First-principles data

Q: What does HSE06@PBE give for InAlN2 in P-4m2 (under an applied pressure of 1.5 GPa)?
A: The calculated energy band gap is 2.3 eV.
Measurements on Al0.5In0.5N (alloy, wurtzite, P63mc) find an optical gap of 2.56 eV (film, sputtered on sapphire, degenerate n-type 10^20-10^21 cm-3, Burstein-Moss shifted).

Q: What does hybrid DFT (HSE06) give for Sc2TeSe in P-6m2 (+4.5% strain along the [0001] axis, no transverse cell relaxation)?
A: The calculated energy band gap is 0.0 eV.

Task: estimate the hybrid DFT (HSE06) result for Ca3Mg2Al in P4/mmm.
Answer: calculated energy band gap 0.0 eV

Task: estimate the HSE12s+SOC result for ZrAuZn4 in P6/mmm (+1.6% equibiaxial strain in (11-20), other strain components zero).
Answer: calculated energy band gap 0.0 eV

Q: What does DFT (r2SCAN) give for Ca4AsSe2Cl in I4/mmm (on the lattice of Ca4AsS2Cl)?
A: The calculated energy band gap is 1.6 eV.

Q: What does HSE06+D3 give for H4SnNCl3 in R3 (at 4.5 GPa)?
A: The calculated energy band gap is 1.1 eV.

Task: estimate the DFT (PBEsol) result for rocksalt YN in Fm-3m (+1.5% equibiaxial strain in (001), other strain components zero) (remark: doubtful: the gap is so narrow that the bands may be crossed or inverted).
Answer: calculated energy band gap 0.1 eV
Experiment gives unstrained YN (Fm-3m) a band gap of 1.5 eV.

Task: estimate the DFT-LDA result for GeSSe in P3m1 (in the unit cell of HfSSe) (remark: doubtful: the gap is so narrow that the bands may be crossed or inverted).
Answer: calculated energy band gap 0.0 eV

Q: What does hybrid DFT (HSE06) give for NaTlSe2S in Cm?
A: The calculated energy band gap is 1.2 eV.

Q: What does HISS give for ScZnAsO in R-3m (in the unit cell of YZnAsO)?
A: The calculated energy band gap is 1.1 eV.

Q: What does PBEsol0 give for InGa2Al2Sb5 in I-4m2?
A: The calculated energy band gap is 1.7 eV.

Task: estimate the GW (G₀W₀@HSE06) result for Ga3BP4 in P-4m2 (+0.75% (001) biaxial strain).
Answer: calculated energy band gap 1.6 eV

Q: What does DFT (r2SCAN) give for Nb2IrAl3 in P63/mmc?
A: The calculated energy band gap is 0.0 eV.

Task: estimate the DFT (PBEsol) result for Pt4Pd6LiZn in I4/mmm.
Answer: calculated energy band gap 0.0 eV

Task: estimate the DD-RSH-CAM result for SrCoO6I in P312 (in the unit cell of SrRhO6I).
Answer: calculated energy band gap 6.2 eV

Task: estimate the rVV10+SOC result for FeB in Cmcm (+2.25% shear strain between [100] and [001]).
Answer: calculated energy band gap 0.0 eV
In experiments on unstrained FeB (Pnma), the band gap is 0 eV (a metal, no gap).

Q: What does HISS give for Eu2Pd3 in Immm?
A: The calculated energy band gap is 0.0 eV.

Q: What does HISS+SOC give for GaAl3SbAs3 in P3m1?
A: The calculated energy band gap is 0.8 eV.

Task: estimate the HISS result for ZnPb3S3Se in R3m (in the unit cell of SnPb3S3Se) (remark: doubtful: a control may not isolate what it is meant to, or may not be quite as described).
Answer: calculated energy band gap 1.3 eV

Q: What does optB88-vdW give for SrAg5 in P6/mmm (+3% biaxial strain in the (11-20) plane)?
A: The calculated energy band gap is 0.0 eV.

Task: estimate the hybrid DFT (HSE06) result for NaMgBN2 in I-4m2.
Answer: calculated energy band gap 3.1 eV

Task: estimate the hybrid DFT (HSE06) result for CaPdAu6 in I4/mmm.
Answer: calculated energy band gap 0.0 eV

Task: estimate the DFT (r2SCAN) result for SrMg2N2 in P-3m1 (-1% (0001) biaxial strain).
Answer: calculated energy band gap 2.4 eV

Task: estimate the r²SCAN-L result for GeSi4C in Cm.
Answer: calculated energy band gap 0.0 eV